Compound & Theory & Remark & Result \\
\hline
rhombohedral Ba$_3$P$_2$O$_8$ (01$\bar{1}$5) with a tetragonal Pt$_2$Si (112) overlayer & r2SCAN+rVV10 & - & minimum interfacial distance 1.77 Å; interface dipole potential 1.57 eV \\
tetragonal ZrO$_2$ (101) contacted by cubic Ta (110), fit 2 & r2SCAN+rVV10 with HSE06 band edges & this method failed a lab check: a barrier's change between two metals on one substrate & φ$_{Bn}$ 1.44 eV; φ$_{Bp}$ 4.25 eV \\
cubic BeTe (100) contacted by cubic Pd$_{13}$Te$_3$ (100) & r2SCAN+rVV10 with HSE06 band edges & this method failed a lab check: a barrier's change between two metals on one substrate & φ$_{Bn}$ 1.61 eV; φ$_{Bp}$ 0.779 eV \\
P63/mmc MoSe2(0001) on Pm-3m RbAu(110) & r2SCAN+rVV10 with HSE06 band edges & - & E$_v$(MoSe$_2$) - E$_v$(RbAu) -1.58 eV; E$_c$(MoSe$_2$) - E$_c$(RbAu) -0.363 eV \\
cubic ZnS (110) with a cubic PtSn$_2$ (110) overlayer & r2SCAN+rVV10 & this method failed a lab check: work of separation & work of separation (WoS) 0.497 J m⁻² \\
amorphous SiO$_2$/HfO$_2$ stack with an oxide layer whose cations are 75% germanium and 25% tungsten & DFT (r2SCAN) & a learned potential made the glass & V$_t$ shift -0.107 V; Δt (thickness added to the stack) 3.20 Å; formation energy per cation from the crystalline oxide 0.300 eV \\
P-4m2 AlInAs2(112) [zincblende (110)] on I-43d Bi4Si3O12(110) & r2SCAN+rVV10 & - & work of separation (WoS) 0.743 J m⁻²; minimum interfacial distance 1.74 Å; interface dipole potential 0.398 eV \\
P63/mmc NbSe2(0001) on Im-3m Nb(111) & r2SCAN+rVV10 & - & work of separation (WoS) 2.33 J m⁻²; minimum interfacial distance 2.54 Å; work function difference (NbSe$_2$ minus Nb) 1.91 eV \\